Calculated properties

We ran LDA on BaLa₂TiO₆ [R32, no. 155] (at p = 4 GPa) and found that its volume per atom is 16.0 Å³/atom.